Simulation summary

[r2SCAN+rVV10 on r2SCAN geometries] Cu [Fm-3m], cleavage through a sheet of Ti on Cu sites in the (111) plane, 4.52 Ti per nm² or 1 per 4 primitive cells of the plane, neutral cell, cut between atomic planes 2.06 Å apart (remark: the same calculation in r2SCAN missed its lab check): E_seg per Ti atom (bulk → relaxed cleavage surface, negative values weaken cohesion) = -0.14 eV, relaxed (W_sep − W_sep,pure)/W_sep,pure = -2.8 %